Simulation summary

compound  space group  theory  result
quaternary Heusler AlCoFeCr  -  r²SCAN  average QTAIM atomic volume of Cr 10.6 Å^3; average QTAIM atomic volume of Fe 15.6 Å^3; average QTAIM atomic volume of Co 15.1 Å^3; average QTAIM atomic volume of Al 5.9 Å^3
InNiLa  #62  r²SCAN  reflectance (λ = 450 nm) 53 %; reflectance (λ = 550 nm) 56 %; reflectance (λ = 633 nm) 53 %; reflectance (λ = 650 nm) 53 %
C18H24K2O8S2  #2  r²SCAN+rVV10  dNN(H–O) 0.96 angstrom; dNN(H–C) 1.08 angstrom; distance between nearest carbon atoms 1.39 angstrom; dNN(O–S) 1.46 angstrom; dNN(K–O) 2.70 angstrom
Er2EuS4  #62  r²SCAN  cell volume per atom 24 Å³ per atom
CrBr2·2H2O  #12  r²SCAN+U+rVV10 shifted to the HSE06 gap  long-wavelength refractive index 1.76; electronic dielectric constant 3.11; index of refraction at 589 nm 1.80; long-wavelength Δn 0.127; birefringence Δn at 589 nm 0.148; constringence 23
NpNaO3  #9  r²SCAN  magnetic moment per atom 0.4 μ_B/atom
AlInS3  #36  r²SCAN+rVV10 shifted to the HSE06 gap  long-wavelength refractive index 2.37; electronic dielectric constant 5.61; index of refraction at 589 nm 2.49; long-wavelength Δn 0.076; birefringence Δn at 589 nm 0.080; constringence 14
La3BiO4Br4  Pmm2  r²SCAN+rVV10  calculated smallest same-k valence-to-conduction gap with SOC 3.31 eV
Cr2O3F  #74  r²SCAN+U  cell volume per atom 10 Å³ per atom
Ag2SrGe2  #139  r²SCAN  N_4d(EF) of Sr in states/(eV·Sr atom) 0.25; N_4d(EF) of Ag in states/(eV·Ag atom) 0.073; N_4s(EF) of Ge in states/(eV·Ge atom) 0.036; N_4p(EF) of Ge in states/(eV·Ge atom) 0.42
AlNiScN  #129  r²SCAN  nitrogen electric field gradient (Vzz) -1.37 ×10²¹ V/m²; electric field gradient asymmetry η at the nitrogen nucleus 0.00; magnitude of the N quadrupole coupling constant 0.677 MHz; frequency of the uppermost N NQR line 0.508 MHz
Nb2CrPt9  P4/mmm  r²SCAN  average QTAIM atomic volume of Nb 11.5 Å^3; average QTAIM atomic volume of Cr 10.2 Å^3; average QTAIM atomic volume of Pt 16.9 Å^3